Computed values

Crystal  Symmetry  Method  Volume [A^3/atom]
Mg₂Br₃I  P-6m2, No. 187  PET-MAD-S 1.6 (machine-learned potential)  33